Computed values

Compound	Symmetry	Case	Method	Result
Sr2HfZrO6(100) surface	I4/m	11.6 Å thick layer	r2SCAN	electron affinity (EA) 1.81 eV
ZnHgSTe	P3m1	neutral Te vacancy, 36-atom simulation cell	HSE06	calculated largest gap near E_F 1.257 eV; calculated highest occupied to lowest unoccupied eigenvalue gap 1.257 eV